[DFT (r2SCAN)] IGZO (P2/m, monoclinic), defect pair of a Si-for-Ga substitution and a vacant Ga site (SiGa–VGa), Ga and Zn ordered in rows, charge -2: Bader charge of one Zn atom 2.8 Å from the defect center = 1.33 e, Bader charge of one O atom 3.1 Å from the defect center = -1.30 e, Bader charge of one O atom 3.2 Å from the defect center = -1.29 e, Bader charge of one O atom 3.3 Å from the defect center = -1.49 e, Bader charge of one Ga atom 3.6 Å from the defect center = 1.92 e, Bader charge of one O atom 3.7 Å from the defect center = -1.26 e
[DFT (r2SCAN)] zincite (zinc(II) oxide), defect pair of a Li-for-Zn substitution and a vacant O site (LiZn–VO), charge -1, atom: Zn with 3 O at 2.02 Å and 2 Zn at 2.67 to 2.68 Å, 1.7 Å from the defect (remark: the vacancy's electrons may be shared out unevenly): ground-state q_Bader(Zn) = 0.87 e, change in Zn Bader charge relative to the perfect crystal = -0.40 e